{"formula": "potassium barium copper antimonide (KBaCu₂Sb₂)", "sg": "P3̄m1", "case": "(0001) facet", "xc": "r2SCAN+rVV10", "surface energy [J/m²]": 0.5}
{"formula": "palladium platinum sulfide (PdPt₃S₄)", "sg": "P4₂/m", "case": "(101) facet", "xc": "r²SCAN", "surface energy [J/m²]": 1.1}
{"formula": "BaAs₂O₆", "sg": "P3̄1m", "case": "(21̄1̄2) facet", "xc": "r²SCAN", "surface energy [J/m²]": 0.7}
{"formula": "ZrNi₂B₂C", "sg": "I4/mmm", "case": "(101) facet, non-spin-polarized", "xc": "r²SCAN", "surface energy [J/m²]": 2.3}
{"formula": "silver titanium oxide (Ag₂Ti₄O₉)", "sg": "P3̄c1", "case": "(101̄4) facet", "xc": "r²SCAN", "surface energy [J/m²]": 0.9}
{"formula": "CuZn2AlSe4", "sg": "I-42m", "case": "(001) surface", "xc": "r²SCAN", "surface energy [J/m²]": 0.6}
{"formula": "Ga3BN4", "sg": "Cm", "case": "(11-1) surface", "xc": "r²SCAN", "surface energy [J/m²]": 1.4}
{"formula": "L11 PtAg", "sg": "R-3m", "case": "(02-21) surface", "xc": "r²SCAN", "surface energy [J/m²]": 1.5}
{"formula": "calcium magnesium sulfide (Ca₃MgS₄)", "sg": "P4/mmm", "case": "(110) facet", "xc": "r²SCAN", "surface energy [J/m²]": 0.5}
{"formula": "CuB₆Se₂", "sg": "C2/c", "case": "(010) facet", "xc": "r²SCAN", "surface energy [J/m²]": 0.4}
{"formula": "Cu₂Mg₂Hg₃CdGa₂Te₁₀", "sg": "C2", "case": "(100) facet", "xc": "r2SCAN+rVV10", "surface energy [J/m²]": 0.8}
{"formula": "lanthanum gallium garnet (La₃Ga₅O₁₂)", "sg": "Pm", "case": "(010) facet", "xc": "r²SCAN", "surface energy [J/m²]": 1.1}
{"formula": "indium bismuth telluride (In₂BiTe)", "sg": "P4/mmm", "case": "(001) facet", "xc": "r2SCAN+rVV10", "surface energy [J/m²]": 0.4}
{"formula": "rhenium ruthenium boride (ReRuB₂)", "sg": "P6̄m2", "case": "(112̄3) facet", "xc": "r²SCAN", "surface energy [J/m²]": 3.1}
{"formula": "Rb₃Au₃Zn₄ intermetallic", "sg": "P2₁/m", "case": "(114̄) facet", "xc": "r²SCAN", "surface energy [J/m²]": 0.4}
{"formula": "silica (SiO₂)", "sg": "R32", "case": "(112̄0) facet", "xc": "r²SCAN", "surface energy [J/m²]": 1.2, "lab value": "SiO2 (quartz, P3121): surface energy = 0.76 J/m² (single crystal, (11-20) face, 298 K, double cantilever cleavage)"}
{"formula": "cotunnite hafnium oxide", "sg": "Pnma", "case": "(101) facet", "xc": "r²SCAN", "surface energy [J/m²]": 1.4}
{"formula": "sodium lead lanthanum selenide (NaPb₄LaSe₆)", "sg": "I4₁/amd", "case": "(101) facet", "xc": "r²SCAN", "surface energy [J/m²]": 0.3}
{"formula": "CaB₂C₂", "sg": "I4/mcm", "case": "(103) facet", "xc": "r²SCAN", "surface energy [J/m²]": 1.5}
{"formula": "cadmium diarsenide (CdAs₂)", "sg": "C222₁", "case": "(010) facet", "xc": "r²SCAN", "surface energy [J/m²]": 0.4}
{"formula": "calcium titanium oxide (CaTi₂O₅)", "sg": "Pmmn", "case": "(001) facet", "xc": "r²SCAN", "surface energy [J/m²]": 0.8}
{"formula": "RbKNaAlH₂F₄", "sg": "P4₂/mmc", "case": "(110) facet", "xc": "r2SCAN+rVV10", "surface energy [J/m²]": 0.5}
{"formula": "BaAu₂Bi₂ intermetallic", "sg": "I4/mmm", "case": "(110) facet", "xc": "r2SCAN+rVV10", "surface energy [J/m²]": 0.7}
{"formula": "Bi₂Po₅", "sg": "R3̄m", "case": "(101̄4) facet", "xc": "r2SCAN+D4", "surface energy [J/m²]": 0.3}